Computed values

Q: What does r²SCAN give for Ca<sub>4</sub>TiN<sub>4</sub> in P-1 (under uniaxial strain of -3% in the [001] direction)?
A: The directionally averaged hole effective mass (harmonic mean) is 1.498 mₑ, the E(ε) − E(0) is 3.511 meV atom⁻¹ and the uniaxial tensile stress (negative in compression) is -2.132 GPa.

Q: What does GGA-PBEsol give for NbVO<sub>5</sub> in P4/nmm (under uniaxial strain of +1% in the [001] direction)?
A: The directionally averaged hole effective mass (harmonic mean) is 2.077 mₑ.

Q: What does MS2 give for BaSrRhH<sub>5</sub> in Imm2 (under uniaxial strain of +1.2% in the [100] direction)?
A: The directionally averaged hole effective mass (harmonic mean) is 1.857 mₑ, the E(ε) − E(0) is 0.205 meV atom⁻¹ and the uniaxial tensile stress (negative in compression) is 0.599 GPa.

Task: estimate the optB88-vdW result for Rb<sub>3</sub>NaAg<sub>2</sub>Bi<sub>2</sub> in Pm (remark: doubtful).
Answer: directionally averaged hole effective mass (harmonic mean) 1.823 mₑ